First-principles data

| Compound | Space group | Method | Result |
|---|---|---|---|
| KNb12C8Se8 | P3m1 | r²SCAN | magnetic moment 0.00 μB/atom |
| Li8Sr8Mg2Ga8Al13SiN31 | P1 | r²SCAN | volume 11.9 Å³/atom |
| Ag2MgCl4 | Fd-3m, no. 227 | r2SCAN+rVV10 | density 3.89 g/cm³; energy above competing phases 63 meV/atom; cohesive energy 3.19 eV/atom |
| Y6Cu16Zn7 | Fm-3m, no. 225 | r²SCAN | bulk modulus 100 GPa |